DFT results

DFT-PBEsol predicts that ZrAgSn in #139 has a near-Fermi-level density of states (DOS, window half-width ≈ 0.2 eV) of 0.320 states/eV per atom. HSE06@PBE gives aluminium monotelluride in #12 (with the lattice vectors of GaTe) a computed minimum vertical band gap of 2.157 eV. OFR2 predicts that β-tin elemental silicon (remark: doubtful) has an extinction coefficient k at 589 nm of 4.643. PET-OMAD-S+D3(BJ) (machine-learned potential) gives ordered Sb2SSe1.5Te0.5 in #6 an atomic volume of 25.2 A^3/atom. DFT-r2SCAN predicts that Cd3Zn5S6Se2 in P3m1 has a lattice parameter a of 3.967 Å, a lattice parameter c of 26.34 Å, a D_calc of 4.692 g/cm^3 and a mean NN distance of 2.406 Å. Experiment gives Bi2GeTe4 (R-3m) a band gap of 0.18 eV. DFT-HSE06 predicts that Bi2GeTe4 in #119 has a computed minimum vertical band gap of 0.206 eV. rev-vdW-DF2 gives Lu2CCl2 in #166 (under uniaxial strain of +2% in the [1-100] direction, other dimensions fixed) a computed minimum vertical band gap of 0.989 eV. DFT-HSE06 predicts that HfFe5 in F-43m (+2% biaxial strain in the (001) plane) has a computed electronic band gap of 0.00 eV. DFT-r2SCAN predicts that Sr2CaIrSe6 in #14 has an average Se-site bond length (first coordination sphere) of 2.535 Å. DFT-HSE06 gives La2ZnPtO6 in P21/c a computed electronic band gap of 3.38 eV. PET-MAD-S 1.6+D3(BJ) (machine-learned potential) gives C4F12O5Sb2 in #15 (4 GPa) (remark: without LO-TO splitting) an ω_max(Γ) of 1637 cm-1. DFT-HSE06 gives TlRuCrO6 in #163 (remark: doubtful) a magnetization M of 0.11 μB per atom. DFT-r2SCAN gives Ba2LaCoO6 in #225 (biaxially strained by +1% in the (001) plane) a magnetization M of 0.20 μB per atom. DFT-PBEsol gives SrBiFeSnO6 in #146 (remark: not the ground state; doubtful) a m_h* (harmonic average over directions) of 1.305 m_0. GAM predicts that barium iron tantalate in #123 (biaxially strained by +0.8% in the (001) plane) (remark: not the ground state) has an atomic volume of 14.2 A^3/atom. DFT-r2SCAN predicts that Mg3MnO4 in Pmmm has a computed electronic band gap of 2.49 eV. DFT-PBEsol predicts that Ba2HgS3 in #62 has a CBM effective mass of 0.28 m_0. DFT-PBEsol predicts that PdAg4Zn4 in #139 (remark: without LO-TO splitting) has an ω_max(Γ) of 180 cm-1. DFT-PBEsol gives Mg2Ti4CN in #164 (under uniaxial strain of -3% in the [0001] direction) an atomic volume of 14.4 A^3/atom. GFN1-xTB (tight binding) gives Mo3S5Se in #146 (remark: doubtful: it relaxed to a cell whose proportions differ from the given one's by over 8%) a computed electronic band gap of 0.47 eV. r2SCAN+SOC predicts that Lu5Cu4Al in #123 has a formation enthalpy of -0.32 eV/atom. DFT-r2SCAN predicts that AuCuSb in #216 has a D_calc of 10.35 g/cm^3, a mean NN distance of 2.711 Å, a lattice parameter a of 6.260 Å and a ⟨d_NN⟩ (Cu site, 4-fold coordination) of 2.711 Å. r2SCAN+rVV10 predicts that Mo2SSe3 in Cm (at 1.5 GPa) has a computed electronic band gap of 0.00 eV. DFT-r2SCAN predicts that B3AlNP3 in Amm2 has an incompressibility of 165 GPa. DFT (LDA) gives C3H5N3O8 in #36 (remark: doubtful) a m_h* (harmonic average over directions) of 7.526 m_0. revTPSS predicts that GaB4P4Sb in #44 (remark: doubtful: it includes the strain energy of another functional's geometry) has a formation enthalpy of -0.06 eV/atom. DFT-r2SCAN gives AuAg2Sn4 in C2/m (-3% biaxial strain in the (001) plane) an atomic volume of 22.9 A^3/atom. DFT-PBEsol predicts that CoFeBi2O8 in #65 has an optical reflectance for 589 nm light of 42.88 %, a 589 nm refractive index of 2.508, a 193 nm refractive index of 1.486 and an extinction coefficient k at 193 nm of 1.267. DFT-PBEsol gives CdHg3MgSe5 in Imm2 a formation enthalpy of -0.47 eV/atom. PET-OMAD-S (machine-learned potential) gives Cu4B4TeSSe6 in P1 an incompressibility of 95 GPa. DFT-PBEsol predicts that SnS3 in #129 has an atomic volume of 20.4 A^3/atom. PET-MAD-S 1.6 (machine-learned potential) gives AlPd2Cu in #123 an atomic volume of 13.7 A^3/atom.